DFT results

When the band of the antisymmetric Hf-O stretch of O bonded to three Hf (the 3rd highest in wavenumber of 3 such; one mode per cell) at the reacting site after the step O-H* + O-HfCl3* → (O)2HfCl2* + HCl (earlier: HfCl4 binds at O-H and loses Cl as HCl; one surface proton had also moved) on hydroxylated m-HfO₂(001) surface at a bridging OH coverage of 7.6 nm⁻² (in-plane cell area of 1.1 nm²) is calculated with GGA-PBEsol (remark: the product may have lower forms), the mean length of the stretching bonds is 2.000 Å. When an ordered monolayer of the phosphonic acid C7H9O3P (R-PO(OH)2 → RPO3H* + ½ H2, R = benzyl) on bare Pt(111) surface (areal density 3.75 nm⁻², 1-molecule supercell) is calculated with BEEF-vdW on rev-vdW-DF2 geometries (remark: not checked against measurements; includes a rearrangement of the surface), the reaction energy per molecule (from the uncoated surface and the gas, negative if favourable) is -0.55 eV. We ran r²SCAN on HSE06 geometries on a cadmium–magnesium defect pair (CdGa–MgGa) in α-GaN (charge 0, spin 1, about Cs symmetry, nucleus: Cd with 4 N at 2.12 to 2.21 Å, part of the defect, 2.21 Å from the atom with the most spin) and found that its net spin on the atom (in its Voronoi cell) is 0.072 electrons. When self-trapped holes (a peroxide at charge +2) in amorphous In-Ga-Zn oxide (In:Ga:Zn = 2:1:3) (relative to the perfect film, EF at the CBM) is calculated with HSE06 (remark: a learned potential made the glass; not checked against measurements, and a related check on crystals missed), the standard deviation over sites at the top of the valence band of the formation energy (charge +2) is 0.36 eV.